Simulation summary

[PBEsol] a-SiO₂ surface at a coverage of 4.1 OH/nm², band of the Si-O stretch of OH bonded to Si (mixed with the motion of the slab's own bonds; bend of OH bonded to Si; the lower in wavenumber of 2 such; 3 modes per cell) at the reacting site after the step O-H* + HfCl4 → O-HfCl3* + HCl, 1.5 nm² cell (remark: one small patch, and a learned potential made the glass; the product may have lower forms): average length of the stretching bonds = 1.614 Å
[rev-vdW-DF2] (2×1)-reconstructed Si(001) with all other surface sites left bare, band of the Si-H stretch of SiH bonded to three Si (one mode per cell) at the reacting site before the step Cl* + H* → HCl(g) (at the two atoms of one dimer (Si-Cl and Si-H)), 2.4 nm² cell: average length of the stretching bonds = 1.503 Å
[PBEsol] NH₂/NH-terminated β-Si₃N₄(0001) (6.0 NH₂ nm⁻², 6.0 NH nm⁻²), band of the symmetric N-H stretch of weakly hydrogen-bonded NH2 bonded to Si (4 modes per cell) at the reacting site before the step N-H* + Hf(MeCp)2Me(OMe) → N-Hf(MeCp)2(OMe)* + CH4, 1.5 nm² cell: average length of the stretching bonds = 1.023 Å
[r²SCAN+rVV10] (2×1)-reconstructed Ge(100) surface with each dimer capped by one OH and one H and all OH on the same side of the row, band of the O-H stretch of OH bonded to Ge (4 modes per cell) at the reacting site before the step O-H* + HfCl4 → O-HfCl3* + HCl, 1.3 nm² cell: average length of the stretching bonds = 0.965 Å, Cartesian interatomic force constant along the bond = 48.8 eV/Å²
[r²SCAN+rVV10] amorphous HfO2 with 6.7 OH per nm², band of the O-H stretch of OH bonded to two Hf (the 3rd highest in wavenumber of 3 such; one mode per cell), 1.2 nm² cell (remark: one small patch, and a learned potential made the glass): average length of the stretching bonds = 0.965 Å, Cartesian interatomic force constant along the bond = 47.7 eV/Å²